compound, symmetry, functional, γ_surf [J m⁻²]
NiMn3Sb3(101), Pnma, r2SCAN meta-GGA, 0.8